- HfZr₄SSe₉ in Cm, #8: DFT-LDA (remark: doubtful: it includes the strain energy of another functional's geometry) ΔEf -1.43 eV atom⁻¹
- NaCd2InS4 in I-42m: r2SCAN meta-GGA ΔEf -0.95 eV atom⁻¹
- Zr₃SiN in Cmcm, #63: GGA-PBEsol ΔEf -1.31 eV atom⁻¹
- FeMn4CoPt4 in Amm2: r2SCAN meta-GGA (remark: doubtful) ΔEf -0.28 eV atom⁻¹